Computed values

| Crystal | Method | Remark | Energy change on adsorbing an isolated atom on the surface (negative if bound) [eV] |
|---|---|---|---|
| isolated Pb adatom on the clean, Ti-terminated TiN(111) surface | r²SCAN+rVV10 | this method missed its lab check on metal adatoms; the slab's magnetism may be an artefact | -4.202 |
| one adsorbed Sb atom on the bare (110) surface of NiAl | RPBE | not checked against measurements | -2.983 |